| crystal | symmetry | system | method | remark | result |
|---|---|---|---|---|---|
| adsorbed H atom on the Al-terminated Al₃Ti(110) surface precovered with 10.0 Cl atoms/nm² | - | 1.4 nm² surface supercell | r2SCAN+rVV10//rev-vdW-DF2 | the same calculation in rev-vdW-DF2 missed its lab check on clean surfaces; the surface itself rearranges; an adsorbed state may be short-lived; the layer has a lower arrangement that the search missed; may include a further rebuilding of the surface | formation energy with H₂(g) as the reference state -0.52 eV; shift in adsorption energy vs. the clean surface (positive if weaker) -0.33 eV |
| hexagonal TaSi₂ | P6₂22, hexagonal | chlorine at an interstitial site (Clᵢ), competing low-energy geometry with off-lattice host Si, Cl coordination: 5 Si + 2 Ta, d(Cl–nearest ideal Si site) = 0.87 Å | PBEsol on rescaled r2SCAN geometries | not checked against measurements | energy above the r2SCAN most stable configuration, Cl neighboured by 6 Si and 2 Ta with host Si shifted from its lattice positions, ZPE not included 0.01 eV |
| rutile TiO₂ | P4₂/mnm, tetragonal | vacancy-gallium pair (VO–GaTi), charge +2, spin 1/2, about C1 symmetry, nucleus: Ga with 5 O at 1.84 to 2.02 Å, part of the defect, 2.02 Å from the atom with the most spin | HSE | - | ⁶⁹Ga nuclear quadrupole coupling eQV_zz/h 27.7 MHz; η_EFG 0.65; Voronoi spin population of the atom -0.009 electrons; local s-channel spin population (PAW-sphere projection) -0.004 electrons; l = 1 component of the spin population in the atom's PAW sphere -0.007 electrons; atomic d spin population ρd (PAW sphere) -0.001 electrons |
| nickel at the Σ13 (510)[001] symmetric tilt boundary of body-centered cubic Mo | - | A = 0.76 nm² per solute | RPBE | the same calculation in r2SCAN missed its lab check | segregation energy at the most stable site, relative to a substitutional site in bulk Mo (negative = favorable segregation) -1.37 eV |
| initially bare TiN(100), then modified (added H: 8.4 per nm²) | - | recoil ejection of NH3 from the surface, kick along the outward normal to the group NH3 as a whole, which has 1 N-Ti bond to the surface and whose N lies 0.65 Å below the highest atom, 0.71 nm² cell at 0 K | RPBE on r2SCAN geometries | not checked against measurements | single-point removal energy of neutral NH₃ with no geometry optimization 1.01 eV |
| thermal ALD of CuAl2 on Al/Cu-terminated θ-CuAl2(101) from [CuI]3, then AlCl3, then H2 | - | doses: 10 Pa for 2 s then 100 Pa for 10 s then 100 Pa for 10 s, with 5 s purges | a mean-field microkinetic model on RPBE//rev-vdW-DF2 (worse than guessing on published processes) | this model missed its lab check; growth may be false or begin too cold, as the functionals may put it too far downhill; growth from the precursor alone may be false; saturation is unsure, as dense layers rebuild the surface; unlimited, CVD-like growth from an endless supply of gas, off the film's composition | net growth per cycle of aluminum at a deposition temperature of 300 °C 0.00 atoms/nm²; net growth per cycle of copper at a deposition temperature of 300 °C 1.9 atoms/nm²; net growth per cycle of aluminum at a deposition temperature of 400 °C 0.00 atoms/nm²; net growth per cycle of copper at a deposition temperature of 400 °C 18 atoms/nm² |
| 4H-SiC | - | vanadium replacing silicon, lowest-energy configuration for each charge state | HSE | not checked against measurements | change in charged-state formation energy at EF = VBM, q = +1, hydrostatic ΔV/V = -1.5% 41 meV; change in charged-state formation energy at EF = VBM, q = +1, hydrostatic ΔV/V = +1.5% -40 meV; formation energy at -2% (001) biaxial strain relative to the unstrained crystal, charge state +1, Fermi level at the valence band maximum 178 meV; formation energy at +2% (001) biaxial strain relative to the unstrained crystal, charge state +1, Fermi level at the valence band maximum -40 meV; change in defect formation energy at -1% strain under uniaxial stress along [100] for charge state +1, most favorable orientation, Fermi level at the VBM 87 meV; change in defect formation energy at +1% strain under uniaxial stress along [100] for charge state +1, most favorable orientation, Fermi level at the VBM 10 meV |
| parallel-stacked bilayer WS₂ along the AbA BcB → AbA CaC sliding path | - | biaxial strain of +2%, stacking sequence read from the bottom up, capital letters denote anions | optB86b-vdW | not checked against measurements; this method probably binds layers somewhat too strongly | interlayer binding energy per unit area 24.45 meV/Å^2; interlayer sliding barrier 15.76 meV per unit cell; area-normalized sliding barrier 1.742 meV/Å^2 |
| β-Si3N4(0001) with 6.0 OH and 6.0 NH per nm² | - | one impact of a neutral 25 eV Ar atom, incident along the normal, on a line that passes 1.51 Å from H 1.1 Å above the top and 0.44 Å from H 0.5 Å above the top, slab at 0 K, depths below the host's highest atom, negative above it | r2SCAN molecular dynamics | one trajectory, not a mean | distance between the projectile and the closest atom at time 39.9 fs 2.51 Å; distance between the projectile and the closest atom at time 59.6 fs 1.90 Å; distance between the projectile and the closest atom at time 94 fs 2.02 Å; distance between the projectile and the closest atom at time 122.6 fs 2.21 Å; distance between the projectile and the closest atom at time 149.9 fs 2.87 Å; distance between the projectile and the closest atom at time 177.1 fs 3.54 Å |
| dissociation of adsorbed O₂ into 2 O adatoms on Rh(111) with PF₃ preadsorbed at 3.0 nm⁻² | - | 1.01 nm² surface supercell | RPBE//rev-vdW-DF2 | not checked against measurements | surface reaction energy ΔE, each adsorbate in its own cell -2.50 eV |
| fluorine substituting for oxygen in amorphous gallium zinc oxide with Ga:Zn = 1:2 | - | mean over 4 sites with 1 Ga + 1 Zn around the defect's anion | HSE | a learned potential made the glass; not checked against measurements; a lower hop is often missed; one hop doesn't show how mobile it is; the sites that gave a value needn't be typical | lowest Em for one F hop, q = +1 1.59 eV |
| adsorbate-free Al (111) facet | - | F atom (in F3S, which has no bond to the surface; bonded to S; F-S 1.68 Å) of reacted SF6 (split into F3S (with no bond to the surface) and 3 × F (on Al)), adsorbate coverage of 0.91 per nm² | r2SCAN on r2SCAN+rVV10 geometries | other products may be lower; a charge-transfer final state, so the main line may lie higher | Bader atomic charge q(F) in the core-hole final state, hole charge counted 0.02 e; Bader electrons gained by the adsorbate upon core-hole creation (overestimates the charge transfer) 0.90 |
| GaN(0001) with three F for every four top Ga atoms | - | recoil ejection of F from the surface, F atom 0.50 Å below the topmost atom, with 2 F-Ga bonds to the surface, 6.17 eV recoil along the outward surface normal, 1.05 nm² cell, 0 K, single trajectory | r2SCAN molecular dynamics | - | surface-normal KE of F (t = 6.99 fs) 5.20 eV; surface-normal KE of F (t = 14.96 fs) 3.63 eV; surface-normal KE of F (t = 22.93 fs) 2.51 eV; surface-normal KE of F (t = 34.74 fs) 1.55 eV; surface-normal KE of F (t = 49.34 fs) 1.09 eV |
| AlN | - | hydrogen-calcium pair (Hᵢ–Ca_Al), net magnetization 1 μB (q = -1), 0 μB (q = -2) | r2SCAN + one-dimensional multiphonon theory with HSE06 coupling | one charge is never the lowest (negative U); the pair isn't bound at some charges; from an extrapolated curve; other routes probably dominate; depends on where the coupling is taken; such values missed their lab check badly, and real capture can be far faster | hole capture cross section by direct multiphonon emission at room temperature for the defect in charge state -2 9.1e-19 cm² |
| bare hexagonal La2O3(0001) | - | ordered monolayer of the alcohol C10H5F17O (R-OH → RO* + H*, R = 1H,1H,2H,2H-perfluorodecyl, H* on a surface anion) | r2SCAN+rVV10 on rev-vdW-DF2 geometries | this kind of calculation missed its lab check; at one density or more, includes a rearrangement of the surface | molecular areal density of lowest energy per molecule (candidates 2.49, 2.99 and 3.74) 3.74 molecules/nm² |
| amorphous In-Ga-Zn-O (In:Ga:Zn = 2:1:2) | - | O atom (bonded to 1 In, 1 Ga and 1 Zn at 1.82 to 2.12 Å), pristine structure from quench run 7 | HSE06 on r2SCAN geometries | such values missed their lab check; a learned potential made the glass | ¹⁷O quadrupolar coupling constant C_Q 5.54 MHz |
| gaseous LaCl2(NEtMe) | - | name: dichloro(ethylmethylamido)lanthanum | binary-encounter-Bethe (BEB) theory on G0W0 levels//ωB97X-D3(BJ) | not checked against measurements | 10 eV total electron ionisation (EI) cross-section 0.252 Å²; 12 eV total electron ionisation (EI) cross-section 1.39 Å²; 15 eV total electron ionisation (EI) cross-section 4.67 Å²; 20 eV total electron ionisation (EI) cross-section 10.2 Å²; 30 eV total electron ionisation (EI) cross-section 17.5 Å²; 50 eV total electron ionisation (EI) cross-section 23.4 Å² |
| Ba-Nb co-doped m-Hf₀.₅Zr₀.₅O₂ (P21/c), 6.25 cat% Ba and 12.5 cat% Nb | - | 0 GPa, Hf₁₃Zr₁₃Nb₄Ba₂O₆₄ quasirandom supercell, single configuration | LDA | not checked against measurements | computed band gap (counting any defect levels) 2.7 eV |
| reaction N2H4* → 2 NH2* on Ru(0001) precovered with 3.1 Me-amd per nm² | - | 1.59 nm² cell, Me-amd: N,N'-dimethylacetamidinate | r2SCAN+rVV10//rev-vdW-DF2 | the same calculation in rev-vdW-DF2 missed its lab check on clean surfaces' barriers | activation barrier relative to the adsorbed reactant 0.54 eV; ETS − E(separately adsorbed products) 2.71 eV |
| boron interstitial close to the SiO₂/Si₃N₄ interface | - | 1.1 Å into the amorphous Si3N4 from interface 2, bonded to 1 N + 2 O at charge +3, bonded to 1 N + 1 O + 1 Si at charge -1 | TASK | one site in one model; shallow levels aren't counted; includes a wider rearrangement of the stack; its rebonding leaves an atom further out short of a bond | stable charge state at the a-Si₃N₄ VBM 3 e; q(EF = E_CBM), a-Si₃N₄ -1 e |
| TiSi₂(001) (Strukturbericht C54, clean surface) | - | F atom (bonded to C; one of 7 alike) of intact adsorbed octafluorocyclobutane, adsorbate coverage of 0.64 per nm² | r2SCAN ΔSCF on r2SCAN+rVV10 geometries | not checked against measurements; the thin slab distorts; the surface is metastable, as it has a lower form; at best metastable, as a reacted form is lower | F 1s BE shift, initial-state part (adsorbate-free surface WF added, reference: F bonded to C in gas-phase C₄F₈) 0.28 eV |
| gas-phase ion-pair formation e⁻ + SiH(NMe2)3 → Si(NMe2)3⁺ + H⁻ + e⁻ | - | - | CCSD(T)//ωB97X-D3(BJ) | not checked against measurements | thermochemical threshold at 0 K 8.12 eV |
| added nitrogen atom in amorphous Ir₄₅Ta₅₅ | - | in one cell, at the highest saddle of the easiest endless path, with nearby atoms Ta 1.93, Ir 1.97, Ta 2.16, Ta 2.22 Å away, without zero-point energy | PBEsol on rescaled r2SCAN geometries | not checked against measurements; for H in metallic glasses such barriers are mostly above the measured ones; a learned potential made the glass | permeation activation energy EP per atom with respect to N₂ gas 0.22 eV; activation energy for diffusion 3.13 eV |
| hexagonal HfB₂ | P6/mmm, hexagonal | hydrogen hopping between interstitial positions | PBEsol on rescaled r2SCAN geometries | not checked against measurements | energy barrier to diffusion parallel to the (001) plane uncorrected for zero-point vibrations 0.55 eV; migration energy Em within the (001) plane including r2SCAN ZPE 0.51 eV |